Simulation summary

Ti2NbIr [P42/mmc] by DFT-HSE06 => N(E) within ~0.2 eV of EF 0.744 states/eV per atom
Sn3PbSi2 [Imm2], +2.4% biaxial strain in the (100) plane by TPSS => N(E) within ~0.2 eV of EF 0.134 states/eV per atom
TaSe2 [R-3m, No. 166], under biaxial strain of +3% in the (0001) plane by DFT (LDA) => N(E) within ~0.2 eV of EF 0.652 states/eV per atom, average Fermi velocity 4.241 10⁵ m/s
SnGe5C2 [R3m] by AM05+SOC => N(E) within ~0.2 eV of EF 0.076 states/eV per atom
ZnRuAs [P-62m, No. 189] by DFT-HSE06 => N(E) within ~0.2 eV of EF 0.220 states/eV per atom
η-AuSn4 [Ccce], +1.6% uniaxial strain along [001], other dimensions held by DFT-HSE06 => N(E) within ~0.2 eV of EF 0.399 states/eV per atom, energy relative to the unstrained structure 1.771 meV/atom, uniaxial stress (tension positive) 1.425 GPa
Hf3TaP [Pm-3m, No. 221] by DFT-r2SCAN => N(E) within ~0.2 eV of EF 0.533 states/eV per atom
PdPtSi2 [Pmn21, No. 31], constrained to the CoPtSi2 lattice by AM05 => N(E) within ~0.2 eV of EF 0.254 states/eV per atom
LaRh2Zn3 [P6/mmm] by PBEsol+SOC => N(E) within ~0.2 eV of EF 0.499 states/eV per atom
BaSrPd2Ga2Sn4 [Amm2, No. 38] by DFT-r2SCAN => N(E) within ~0.2 eV of EF 0.351 states/eV per atom
LaGeS [P4/nmm, No. 129] by r2SCAN+SOC => N(E) within ~0.2 eV of EF 0.408 states/eV per atom
HfZrTiTe6 [P312] by DFT-r2SCAN => N(E) within ~0.2 eV of EF 0.312 states/eV per atom
IrRh [Pmmn, No. 59] by DFT-PBEsol => N(E) within ~0.2 eV of EF 1.065 states/eV per atom, Drude plasma energy ħω_p averaged over directions 8.790 eV, direction-averaged resistivity scaling figure of merit (ρ0λ) 4.316 10⁻¹⁶ Ω m²
Ca2Pd2Ag [Immm, No. 71] by DFT (LDA) => N(E) within ~0.2 eV of EF 0.331 states/eV per atom
MnFeO2 [P4/mmm, No. 123] by rVV10+SOC => N(E) within ~0.2 eV of EF 0.701 states/eV per atom, maximum local spin moment 3.288 μ_B, largest absolute orbital contribution to an atom's magnetic moment 0.033 μ_B
MgLa2YN [P4/mmm, No. 123], constrained to the MgLa2InN lattice by AM05 => N(E) within ~0.2 eV of EF 1.089 states/eV per atom